Simulation summary

| Compound | Symmetry | System | Theory | Isotropic HFCC for ¹³C [MHz] | Anisotropic ¹³C HFC A_aniso (A∥ = A_iso + 2A_aniso) [MHz] | net spin within the atom's Voronoi cell [electrons] |
|---|---|---|---|---|---|---|
| cubic carbon | Fd-3m, No. 227 | nitrogen–silicon defect pair (NC–SiC), charge 0, spin 1/2, about Cs symmetry, nucleus: C with 4 C at 1.49 to 1.55 Å, 1.49 Å from the atom with the most spin | DD-PBE0 on HSE06 geometries | -15.8 | 0.86 | -0.005 |